First-principles data

orthorhombic MoReS₂Te₂ [Imm2, orthorhombic] / LAK / density of states within about 0.4 eV of the Fermi level: 0.367 states/eV per atom